Ge on Si's site near the interface of HfO2/SiO2 on Si(001), 1.2 Å into the amorphous SiO2 from interface 2, the first interface of SiO2 with HfO2, at a site bonded to 4 O | HSE06 hybrid DFT (remark: one site in one model; includes a wider rearrangement of the stack; this method missed its lab check) | thermodynamic transition level ε(0/-2) relative to the Si valence band maximum 0.72 eV | energy from the 0/-2 defect level up to the conduction band minimum of silicon 0.41 eV | ε(0/-2) − E_VBM, a-SiO2 4.31 eV | E_C − E_t (0/-2, a-SiO2) 3.16 eV | ε(0/-2) − E_VBM, a-HfO2 3.92 eV | E_C − E_t (0/-2, a-HfO2) 1.64 eV
near-interface V_O plus N for SiO2 on Si(001) (interface model 3), at a depth of 0.4 Å in amorphous SiO2 from interface 1 | TASK (remark: one site in one model; one charge is only metastable; the defect moves or rebonds away from this site; its rebonding leaves an atom further out short of a bond; the same calculation in HSE06 missed its lab check) | thermodynamic transition level ε(0/-1) relative to the Si valence band maximum 1.27 eV